First-principles data

According to r2SCAN, a neutral Zr-on-Co antisite (site 1 of 4) in Zr3Co8Ni (Cm) (36-atom cell) has a mean outward shift of the defect site's first shell of neighbours of 0.111 Å and a largest shift of a host atom of 0.188 Å. At the r2SCAN level, a P atom occupying a S lattice site in Ag2 Ge1 Hg1 S1 Te3 (Cm) (1 of 4 replaced) shows a lattice constant a of 8.710 Å, a lattice constant b of 8.789 Å, a lattice constant c of 7.521 Å, a mean distance from the doped site to its 3 nearest neighbours of 2.376 Å and a change in volume per atom of -0.646 %. According to MS-PBEl, a neutral Hf monovacancy in Hf1 Se1 (P6₃/mmc) (periodic cell with 36 atoms) has a density of states within about 0.4 eV of the Fermi level of 0.345 states/eV per atom. According to WC, Pd6 Ti1 Y1 (Pmm2) (remark: doubtful: it includes the strain energy of another functional's geometry) has an energy of formation of -0.70 eV/atom. According to HSE06, the Cs2 H5 N1 (010) surface (Cm) (t_film = 4.4 Å) has a surface energy of 0.10 J/m2. According to r2SCAN+D3(BJ)-ATM, the Ca1 F1 Se2 Y1 (100) surface (P4/nmm) (t_film = 5.9 Å) (remark: doubtful: so small a gap may close between the k-points) has a calculated band gap of 0.03 eV. According to PBEsol, Ba2 Co1 O6 V1 (Fm-3m) (remark: doubtful) has a Poisson's ratio (Hill average) of 0.210 and a longitudinal speed of sound in a polycrystal of 5.041 km/s. At the MACE-MPA-0+D3(BJ) (machine-learned potential) level, a Ta atom occupying a Zr lattice site (next to 4 S and 2 Se) in S1 Se1 Zr1 (Pm) (1 of 8 replaced) shows a substitution energy of 1.63 eV. At the r2SCAN level, a neutral Zr-on-Cu antisite defect in Al1 Cu1 Ni1 Zr1 (P-3m1) (32-atom host supercell, chemical potentials taken from the elemental phases) shows a defect formation energy of 2.83 eV. At the HSE06 level, a neutral Mg interstitial in Ir4 Mg8 Sr1 (I4/mmm) (periodic cell with 52 atoms) shows a density of states within about 0.4 eV of the Fermi level of 0.410 states/eV per atom. At the BEEF-vdW level, a Mo atom occupying a Ta lattice site in Ni1 Ta2 V3 (R-3m) (1 of 8 replaced) (remark: doubtful: it includes the strain energy of another functional's geometry) shows a substitution energy of 0.42 eV. At the PET-MAD-S 1.6 (machine-learned potential) level, Cu1 Hf4 Pd1 (P4/mmm) shows a bulk modulus of 116 GPa.